DFT results

O$_{6}$PbSn$_{2}$Sr (space group #25) by DFT-PBEsol (remark: doubtful: it includes the strain energy of another functional's geometry) → formation energy -1.92 eV/atom
FeCoMn2 (space group Fm-3m) by DFT-r2SCAN → density of electronic states g(E) within roughly 0.2 eV on either side of the Fermi level 1.708 states/eV per atom, average v$_{F}$ 2.219 10⁵ m/s, electron spin polarization in an energy window around E$_{F}$ -14.53 %, largest local magnetic moment (spin contribution) 2.957 μB
Al$_{2}$AsGaP$_{2}$ (space group #8), +3% equibiaxial strain in (001) by SevenNet-0 (machine-learned potential) → strain energy E$_{s}$ 16.87 meV atom⁻¹, average in-plane stress (tensile positive) 4.048 GPa
ZrCr2N3 (space group I4/mmm) by DFT-PBEsol (remark: not the ground state) → atomic volume 9.9 Å³ per atom
pyrochlore Bi$_{2}$O$_{7}$Sn$_{2}$ (space group #227), +2% axial strain along [001] at fixed cross-section by DFT-PBE → effective mass of electrons 0.39 m₀
Al2AsSb (space group P3m1) by DFT-r2SCAN → computed min. direct gap 0.779 eV
MoNbS$_{8}$W$_{2}$ (space group #25), +1% equibiaxial strain in (010) by PBE+D3(BJ) → distance from Mo to its farthest first-shell neighbor 2.425 angstrom, out-of-plane strain ε$_{⊥}$ for the (010) orientation -0.248 %
B1 CTa, -1.5% [001] uniaxial strain by DFT (LDA) → density of electronic states g(E) within roughly 0.2 eV on either side of the Fermi level 0.313 states/eV per atom, average v$_{F}$ 9.532 10⁵ m/s